Calculated properties

HSE06-D3(BJ)//r2SCAN+rVV10 with a CCSD(T) cluster correction gives the reaction O-SiH(OH)2* + H2O → O-Si(OH)3* + H2 (co-reactant's ligand exchange; following O-H* + SiH(NMe2)3 → O-SiH(NMe2)2* + HNMe2 and then O-SiH(NMe2)2* + H2O → O-SiH(NMe2)(OH)* + HNMe2 and then O-SiH(NMe2)(OH)* + H2O → O-SiH(OH)2* + HNMe2; the grafted Si is bonded to one O of the surface) on SiO<sub>2</sub>(101) (α-cristobalite, 4.9 single silanols/nm²) (cell area 1.63 nm²) (remark: not checked against measurements) an adsorption energy E<sub>ads</sub> of the reactant (negative = exothermic) of -0.74 eV, a ΔE from infinitely separated reactants to infinitely separated products of -0.86 eV, a reaction energy from isolated reactants to adsorbed products (before desorption) of -0.97 eV and a desorption energy of the gas-phase product of 0.11 eV. HSE06-D3(BJ)//r2SCAN+rVV10 predicts that the etch step (*Ge)2(*GeH)GeCl + HCl(g) → (*Ge)2GeCl2 + *GeH2 (HCl breaking the Ge-Ge dimer bond) on Ge(100)-(2×1), with one H on each dimer atom (1.28 nm² cell) (remark: not checked against measurements) has an adsorption energy E<sub>ads</sub> before reaction (negative = exothermic) of -0.29 eV, an energy change on forming the product from the separated reactants of -0.09 eV and a product energy relative to the separated reactants at the best site found of -0.48 eV. r2SCAN+rVV10 gives the reaction O-H* + InMe3 → O-InMe2* + CH4 (first ligand exchange) on Si(111), with one OH on each top Si atom (cell area 1.15 nm²) (remark: not checked against measurements) an adsorption energy E<sub>ads</sub> of the reactant (negative = exothermic) of -0.84 eV, a ΔE from infinitely separated reactants to infinitely separated products of -1.61 eV, a reaction energy from isolated reactants to adsorbed products (before desorption) of -1.80 eV and a desorption energy of the gas-phase product of 0.19 eV.